DFT results

Crystal	Space group	System	Method	Remark	Result
NaLiGaH2	-	(110) surface slab, ≈8-Å-thick layer with the outermost Na substituted by K, indices in the ordered crystal's lattice basis	DFT (PBE)	-	out-of-plane distance between the outermost atoms 7.955 angstrom; first-neighbor distance from a substitutional site to the film's host atoms 2.499 angstrom
boehmite (HAlO2)	No. 36	2D sheet, number of layers: 3	PBE+D3(BJ)	-	out-of-plane distance between the outermost atoms 17.25 angstrom; average spacing between neighboring layers 5.968 angstrom
MoPt	-	(001) surface slab, ~10 Å slab cut parallel to {10-10} of the hexagonal parent structure, with Ag occupying the outermost Pt sites	DFT-LDA	doubtful	out-of-plane distance between the outermost atoms 8.358 angstrom
AsPTe3	-	neutral P vacancy in a sheet, 30-atom cell	DFT (PBE)	-	out-of-plane distance between the outermost atoms 6.361 angstrom; mean outward displacement of first-shell atoms from the defect site 0.061 angstrom; greatest distance moved by any host atom 0.473 angstrom
Ge2SSe	-	neutral sulfur antisite on the germanium site (next to 1 S and 2 Se) in a sheet, simulation box of 32 atoms	DFT (PBEsol)	-	out-of-plane distance between the outermost atoms 2.686 angstrom; mean outward displacement of first-shell atoms from the defect site -0.015 angstrom; greatest distance moved by any host atom 0.499 angstrom
WSSe	-	neutral selenium vacancy in a sheet, simulation box of 36 atoms	r2SCAN meta-GGA	-	out-of-plane distance between the outermost atoms 3.393 angstrom; mean outward displacement of first-shell atoms from the defect site -0.044 angstrom; greatest distance moved by any host atom 0.145 angstrom
poitevinite (H2CuSO5)	-	2D sheet, number of layers: 2	PBE+D3(BJ)	-	out-of-plane distance between the outermost atoms 10.35 angstrom; average spacing between neighboring layers 5.070 angstrom
Al4Ga2Te3Se3	-	lead substitutional on gallium (next to 1 Al and 3 Se) in a sheet, x_Pb = 25%	DFT (PBE)	-	out-of-plane distance between the outermost atoms 5.151 angstrom; average bond length at the dopant site (4 nearest neighbors) 2.914 angstrom; relative change in area per atom 3.392 %
CdInAlS4	-	neutral sulfur vacancy (next to 3 Cd and 1 In) in a sheet, simulation box of 28 atoms	DFT (PBE)	-	out-of-plane distance between the outermost atoms 9.445 angstrom; mean outward displacement of first-shell atoms from the defect site -0.219 angstrom; greatest distance moved by any host atom 0.952 angstrom
MoSe2 (molybdenum(IV) selenide)	-	phosphorus substitutional on selenium in a sheet, x_P = 7.14%	DFT (PBEsol)	-	out-of-plane distance between the outermost atoms 3.358 angstrom; average bond length at the dopant site (3 nearest neighbors) 2.367 angstrom; relative change in area per atom 0.316 %
C	-	Li substituting for C in a sheet, 2.08% Li	r2SCAN meta-GGA	-	out-of-plane distance between the outermost atoms 1.735 angstrom; average bond length at the dopant site (3 nearest neighbors) 2.074 angstrom; relative change in area per atom 0.310 %
NbS2 (niobium(IV) sulfide)	-	neutral sulfur vacancy in a sheet, simulation box of 36 atoms	DFT-LDA	-	out-of-plane distance between the outermost atoms 3.339 angstrom; mean outward displacement of first-shell atoms from the defect site 0.419 angstrom; greatest distance moved by any host atom 0.434 angstrom
BiSbSe2Te	-	neutral selenium vacancy (next to 1 Bi and 2 Sb) in a sheet, simulation box of 20 atoms	DFT (PBEsol)	-	out-of-plane distance between the outermost atoms 7.149 angstrom; mean outward displacement of first-shell atoms from the defect site -0.036 angstrom; greatest distance moved by any host atom 0.136 angstrom
trigonal Mg2H2O3	No. 164	2D sheet, 1 ML	r²SCAN+D3(BJ)	-	out-of-plane distance between the outermost atoms 6.414 angstrom; lattice parameter a 3.039 angstrom
TiSn3S7Se	-	antimony substitutional on tin (next to 5 S and 1 Se) in a sheet, x_Sb = 16.7%	DFT (PBE)	-	out-of-plane distance between the outermost atoms 3.110 angstrom; average bond length at the dopant site (6 nearest neighbors) 2.606 angstrom; relative change in area per atom 0.162 %
Sb2Te3 (diantimony tritelluride)	-	phosphorus substitutional on tellurium (3-fold site) in a sheet, x_P = 8.33%	DFT (PBE)	-	out-of-plane distance between the outermost atoms 7.516 angstrom; average bond length at the dopant site (3 nearest neighbors) 2.654 angstrom; relative change in area per atom -2.989 %
InGaTe2	-	Ge substituting for Ga in a sheet, 11.1% Ge	r2SCAN meta-GGA	-	out-of-plane distance between the outermost atoms 5.298 angstrom; average bond length at the dopant site (4 nearest neighbors) 2.764 angstrom; relative change in area per atom 0.879 %
SnSiTe	-	germanium substitutional on silicon in a sheet, x_Ge = 12.5%	DFT (PBEsol)	-	out-of-plane distance between the outermost atoms 7.779 angstrom; average bond length at the dopant site (4 nearest neighbors) 2.695 angstrom; relative change in area per atom 1.323 %
Bi2Sb2Se3Te3	-	neutral tellurium vacancy (next to 3 Bi) in a sheet, simulation box of 20 atoms	DFT (PBE)	-	out-of-plane distance between the outermost atoms 7.607 angstrom; mean outward displacement of first-shell atoms from the defect site -0.059 angstrom; greatest distance moved by any host atom 0.161 angstrom
Cd2SbPS6	-	neutral antimony antisite on the cadmium site in a sheet, simulation box of 30 atoms	DFT (PBEsol)	-	out-of-plane distance between the outermost atoms 3.509 angstrom; mean outward displacement of first-shell atoms from the defect site 0.038 angstrom; greatest distance moved by any host atom 0.106 angstrom
HgZnF4	-	(100) surface slab, approximately 10 Å in thickness, {110}-oriented in the parent tetragonal frame, hydrogen in place of the outermost fluorine	DFT-LDA	-	out-of-plane distance between the outermost atoms 8.929 angstrom; first-neighbor distance from a substitutional site to the film's host atoms 1.803 angstrom
MnBi2Te4	-	tin substitutional on bismuth in a sheet, x_Sn = 12.5%	r2SCAN meta-GGA	-	out-of-plane distance between the outermost atoms 10.91 angstrom; average bond length at the dopant site (6 nearest neighbors) 3.133 angstrom; relative change in area per atom -0.848 %
SnO (tin(II) oxide)	-	arsenic substitutional on oxygen in a sheet, x_As = 12.5%	DFT-LDA	-	out-of-plane distance between the outermost atoms 3.131 angstrom; average bond length at the dopant site (3 nearest neighbors) 2.716 angstrom; relative change in area per atom 8.679 %
Cr2F3Cl3	-	cobalt substitutional on chromium in a sheet, x_Co = 12.5%	DFT (PBEsol)	-	out-of-plane distance between the outermost atoms 2.393 angstrom; average bond length at the dopant site (3 nearest neighbors) 2.031 angstrom; relative change in area per atom 0.281 %
NbWS2Se2	-	arsenic substitutional on selenium (next to 2 Nb and 1 W) in a sheet, 25% As-doped, at an in-plane biaxial strain of +1.6%	DFT (PBE)	-	out-of-plane distance between the outermost atoms 3.411 angstrom; average bond length at the dopant site (3 nearest neighbors) 2.619 angstrom; relative change in area per atom 0.000 %
GeSb2S4	-	neutral sulfur antisite on the antimony site (site 2 of 2) in a sheet, simulation box of 28 atoms	rev-vdW-DF2	-	out-of-plane distance between the outermost atoms 10.36 angstrom; mean outward displacement of first-shell atoms from the defect site 0.104 angstrom; greatest distance moved by any host atom 1.129 angstrom
YCI	-	Cl substituting for C in a sheet, 25% Cl	DFT (PBE)	-	out-of-plane distance between the outermost atoms 7.223 angstrom; avg. dopant–NN distance 1.980 angstrom; relative change in area per atom 5.494 %
WTe2 (tungsten(IV) telluride)	-	neutral tungsten antisite on the tellurium site in a sheet, simulation box of 36 atoms	DFT (PBEsol)	-	out-of-plane distance between the outermost atoms 3.882 angstrom; mean outward displacement of first-shell atoms from the defect site 0.241 angstrom; greatest distance moved by any host atom 0.269 angstrom
FeBr2 (iron dibromide)	-	copper substitutional on iron in a sheet, x_Cu = 14.3%	DFT (PBEsol)	-	out-of-plane distance between the outermost atoms 3.021 angstrom; average bond length at the dopant site (6 nearest neighbors) 2.590 angstrom; relative change in area per atom 0.981 %
Sc4Se3Te3	-	neutral selenium antisite on the tellurium site (3-fold site) in a sheet, simulation box of 20 atoms	DFT (PBE)	-	out-of-plane distance between the outermost atoms 6.798 angstrom; mean outward displacement of first-shell atoms from the defect site -0.049 angstrom; greatest distance moved by any host atom 0.060 angstrom
CoCl2 (cobaltous chloride)	-	neutral cobalt antisite on the chlorine site in a sheet, simulation box of 36 atoms	DFT (PBE)	-	out-of-plane distance between the outermost atoms 2.729 angstrom; mean outward displacement of first-shell atoms from the defect site -0.064 angstrom; greatest distance moved by any host atom 0.120 angstrom
ZrSnS2Se2	-	neutral sulfur antisite on the selenium site in a sheet, simulation box of 36 atoms	DFT (PBE)	-	out-of-plane distance between the outermost atoms 3.294 angstrom; mean outward displacement of first-shell atoms from the defect site -0.030 angstrom; greatest distance moved by any host atom 0.181 angstrom